{"compound": "LiMgNiZn₃", "space_group": "P3m1", "method": "hybrid DFT (HSE06)", "net moment [μB per atom]": 0.00}